Calculated properties

ZrVO4 (zirconium vanadium oxide) (P-4m2, tetragonal)
functional: GGA-PBEsol
density: 5.649 g/cm^3
average nearest-neighbour interatomic distance: 1.984 Å
lattice parameter a: 3.456 Å
unit-cell parameter c: 5.072 Å
average of the 8 shortest interatomic distances from the V site: 2.115 Å

GeSc2S4 (I-4m2, tetragonal)
functional: GGA-PBEsol
density: 3.470 g/cm^3
average nearest-neighbour interatomic distance: 2.535 Å
lattice parameter a: 5.188 Å
unit-cell parameter c: 10.34 Å
average of the 6 shortest interatomic distances from the Sc site: 2.572 Å

BiLaO3 (bismuth lanthanum oxide) (R3c, rhombohedral)
functional: GGA-PBE
density: 7.442 g/cm^3
average nearest-neighbour interatomic distance: 2.290 Å
lattice parameter a: 6.310 Å
unit-cell parameter c: 15.37 Å
average of the 6 shortest interatomic distances from the La site: 2.458 Å

AgNi2Sn intermetallic (F-43m, cubic)
functional: GGA-PBE
density: 9.441 g/cm^3
average nearest-neighbour interatomic distance: 2.698 Å
lattice parameter a: 6.232 Å
average of the 8 shortest interatomic distances from the Ni site: 2.698 Å

NdRh3C (neodymium rhodium carbide) (Pm-3m, cubic), +0.75% biaxial strain in the (001) plane
functional: GGA-PBEsol
density: 10.56 g/cm^3
average nearest-neighbour interatomic distance: 2.258 Å
shortest center-to-vertex distance in the Nd coordination polyhedron: 2.950 Å
maximum first-shell Nd–neighbour separation r_max: 2.971 Å
out-of-plane strain ε⊥ for the (001) orientation: -0.731 %

zinc sulphate (F-43m, cubic)
functional: GGA-PBEsol
density: 2.270 g/cm^3
average nearest-neighbour interatomic distance: 1.541 Å
lattice parameter a: 7.788 Å
average of the 4 shortest interatomic distances from the S site: 1.468 Å
experimental value: ZnSO4 (orthorhombic, Pnma): density 3.8 g/cm³ (298 K)

TiW2Se6 (titanium tungsten selenide) (R-3, rhombohedral)
functional: rev-vdW-DF2
density: 7.918 g/cm^3
average nearest-neighbour interatomic distance: 2.543 Å
lattice parameter a: 5.845 Å
unit-cell parameter c: 18.91 Å
average of the 6 shortest interatomic distances from the W site: 2.560 Å

MnPtNi2 (R-3m)
functional: GGA-PBEsol
remark: not the ground state
density: 12.44 g/cm^3
average nearest-neighbour interatomic distance: 2.485 Å
lattice parameter a: 2.638 Å
unit-cell parameter c: 24.42 Å
average of the 12 shortest interatomic distances from the Mn site: 2.536 Å